DFT results

| Formula | Symmetry | Method | Heat of formation [eV atom⁻¹] |
|---|---|---|---|
| hexagonal Lu2O2S (lutetium oxysulphide) | P6_3/mmc, no. 194 | r2SCAN | -3.45 |
| rhombohedral NbFeCa2O6 | R3, no. 146 | PBE+U | -2.85 |
| triclinic Mn2NiSbO6 | P1, no. 1 | PBE+U | -1.73 |
| cubic Be2Cs2O3 | I2_13, no. 199 | HSE06 | -2.02 |
| rhombohedral InNaSe2 | R-3m, no. 166 | HSEsol | -0.94 |
| trigonal MgLiNaO2 | P3m1, no. 156 | r2SCAN | -2.15 |
| Na2Co3O6 | C2/m | r2SCAN | -1.52 |
| CrMn2FeP4 | Cc | r2SCAN | -0.49 |
| tetragonal Hg2TeSe | P-4m2, no. 115 | r2SCAN+rVV10 | -0.18 |
| tetragonal InHg2NaTe4 | I-42m, no. 121 | r2SCAN+rVV10 | -0.41 |
| monoclinic GdCBr | C2/m, no. 12 | r2SCAN+rVV10 | -1.27 |
| monoclinic CsAlI4 (caesium tetraiodoaluminate) | P2_1/m, no. 11 | r2SCAN+rVV10 | -1.17 |